Simulation summary

Compound & Symmetry & System & Theory & Remark & Result \\
\hline
aniline adsorbed on β-Si3N4(0001) with 6.0 F and 6.0 NH per nm² & - & molecular adsorption, coverage 0.67 nm⁻² & CCSD(T)-corrected RPA+rSE//r²SCAN+rVV10 & not checked against measurements & adsorption energy (negative if bound) -0.58 eV \\
copper dialuminide & No. 140 & Ni dissolved, rich limits from the elemental reference phases or the onset of spontaneous vacancy formation, neglecting secondary compound phases & optB86b-vdW on r²SCAN geometries & the same calculation in r2SCAN missed its lab check & Cu-rich equilibrium activation enthalpy of diffusion via V_Al, with its most stable site as the zero of energy 2.74 eV; activation energy for Al-vacancy-mediated diffusion at equilibrium under Al-rich conditions, referenced to the most stable site 3.70 eV \\
copper & No. 225 & Cl_Cu-N_i pair, supercell with 108 lattice sites & DFT (r2SCAN) & - & Cl–N distance in the lowest-energy configuration found 3.25 Å \\
interstitial fluorine in amorphous indium gallium oxide (In:Ga = 2:1) & - & E$_F$ at the CBM, referenced to ½F$_2$ & DD-PBE0 & a learned potential made the glass; not checked against measurements & standard deviation of the defect formation energy across sites (q = -1) 0.34 eV \\
[AuBr$_4$]- in aqueous media & - & square-planar configuration, multiplicity 1 & ωB97M-V/SMD//B3LYP-D4 with no outer waters & - & intrinsic atomic orbital (IAO) charge of the Au atom 0.94 e; IAO atomic charge averaged over the Br ligands -0.48 e \\
H$_2$SO$_4$-assisted hydrolysis of the Si–N bond in the silicon nitride cluster model Si(NH$_2$)$_3$-N(SiH$_3$)$_2$ in aqueous solution & - & with 3 extra water molecules treated explicitly, 1 mol L⁻¹ preassembled etchant, via an associative pathway & PBE0-D3(BJ)/SMD//B3LYP-D4 & this method missed its lab check & G$_{rel}$ of the 4th TS (Si–N bond-breaking step, 25 °C, separated reactants as reference) -34.9 kJ/mol; G(product complex) − G(separated reactants) at 25 °C -127.3 kJ/mol \\
an adlayer of SiH3 on Si-terminated C49-TiSi2(021) (axes a < c < b) & - & 1.36 nm² cell & RPBE//rev-vdW-DF2 & not checked against measurements & E$_f$ per adsorbate at 0.7 nm⁻² (average, referenced to SiH$_4$(g) and H$_2$(g)) -0.44 eV; E$_f$ per adsorbate at 3.7 nm⁻² (average, referenced to SiH$_4$(g) and H$_2$(g)) -0.19 eV; E$_f$ per adsorbate at 5.2 nm⁻² (average, referenced to SiH$_4$(g) and H$_2$(g)) -0.12 eV; E$_f$ per adsorbate at 8.8 nm⁻² (average, referenced to SiH$_4$(g) and H$_2$(g)) 0.43 eV; E$_f$ per adsorbate at 9.6 nm⁻² (average, referenced to SiH$_4$(g) and H$_2$(g)) 0.55 eV \\
the reaction C2H6* → C2H5* + H* on Rh(111) & - & - & rev-vdW-DF2 & - & length of the breaking C-H bond in the transition state 1.55 Å; magnitude of the TS imaginary frequency with the slab atoms held fixed 887 cm^-1; transition-state net Bader charge of the adsorbate 0.01 e; zero-point energy correction to the forward activation energy -0.14 eV \\
Al$_2$Ti intermetallic & No. 65 & chemical (antisite) disorder, long-range order parameter S = -0.01, with 1 fully ordered and 0 fully disordered & LDA on PBEsol geometries & run without spin, though such a defect may be magnetic & N(E$_F$) 0.76 states/(eV atom); energy per atom relative to the perfect crystal 0.217 eV per atom \\
gas-phase reaction Ir(dmamp)3 → Ir(dmamp)2 + dmamp & - & dmamp: 1-dimethylamino-2-methyl-2-propoxo & PBE0-D3(BJ) & - & r(Ir-O), leaving ligand, reactant geometry 1.999 Å; r(Ir-N), leaving ligand, reactant geometry 2.238 Å; Σ(Wiberg-Mayer bond orders) to the leaving ligand 0.89; q$_{Bader}$(leaving ligand) in the reactant -0.44 e; vertical electronic dissociation energy (unrelaxed fragments) 496 kJ/mol \\
a-InGaZnO$_4$ containing one V_O & - & 168-atom supercell, sample 8 & hybrid DFT (HSE06) & a learned potential made the glass; not checked against measurements; corrected for the glass's own relaxation; a lower path may be missing & E$_m$ (long-range, from the deepest site), q = +2 1.52 eV \\
GaP & P63mc & I3 (T2) stacking fault on (0001) & HSE06 on r²SCAN geometries & not checked against measurements & planar fault energy -46.6 mJ/m² \\
beta-gallium oxide & No. 12 & magnesium substitutional on gallium (Mg$_\text{Ga}$), q = -1 defect at the Ga(oct) position & DFT (r2SCAN) & - & on-site force constant of Mg along the softest direction 9.6 eV/Å²; on-site IFC of Mg (intermediate axis) 13.4 eV/Å²; Mg self-force constant along the stiffest principal axis 13.8 eV/Å² \\
HfAl$_2$O$_5$ (amorphous) & - & reaction Al-O + HF → Al-F + H-O of one molecule with one Al-O bond, representative scissile bond of 1.84 Å, attacked Al center 6-fold coordinated by O, departing O 3-fold by Al, angled 98° and 105° from that bond & r²SCAN on r²SCAN+rVV10 geometries & the same calculation in r2SCAN+rVV10 missed its lab check on reaction energies; a learned potential made the glass; other bonds change too; the search is unsure in glasses with a metal; the molecule splits at another bond first; the attacked bond doesn't fully break & energy of reaction from the separated gas molecule and glass, negative when energetically favored -0.10 eV \\
N_O in amorphous In-Ga-Zn-O (In:Ga:Zn = 4:1:1) & - & In–O bond distances of 2.08, 2.12 and 2.13 Å at this oxygen site before the defect is introduced & HSE06 (relaxed in HSE06) & a learned potential made the glass; not checked against measurements, and a related check on crystals missed; one site in one model & (0/-) CTL below the CBM -0.43 eV; acceptor ionization energy (0/-) 2.66 eV \\
gaseous Ni(iPr-amd)⁻ & - & singlet, rearranged, anion of: (N,N'-diisopropylacetamidinato)nickel & B2GP-PLYP-D3(BJ)//ωB97X-D3(BJ) & lacks the spin-orbit correction & singlet–triplet electronic energy gap (E$_T$ − E$_S$) 0.05 eV \\